Simulation summary

We ran r2SCAN+rVV10 on tetragonal Bi1 N1 Te2 Th1 (P4/nmm) and found that its calculated min. direct gap is 0.72 eV and its calculated band-gap energy (incl. SOC) is 0.00 eV.

When Cs3LiCu2Br8 (C2/m) is calculated with r2SCAN+U+rVV10, the calculated min. direct gap is 0.46 eV.